* Zr2Zn [I4/mmm]: r²SCAN mass density 6.72 g/cm3, formation energy with respect to competing phases 18 meV/atom, energy of cohesion 4.48 eV/atom, density of states at the Fermi energy 0.94 per eV per atom
* GaAl4As5 [Imm2]: r²SCAN mass density 4.01 g/cm3, formation energy with respect to competing phases 2 meV/atom, energy of cohesion 3.75 eV/atom